First-principles data

the study of adsorption in HSE06 (starting from r2SCAN+rVV10's structures) predicts that a (001) slab of orthorhombic Rb2VSe3 in #63 has an adsorption energy of H by HSE06 of 0.32 eV.